Simulation summary

ScAl₃ in Pm3̄m, Ir on the Al site | r²SCAN (remark: not checked against measurements) | solution energy of Ir relative to bulk Ir and bulk Al -1.40 eV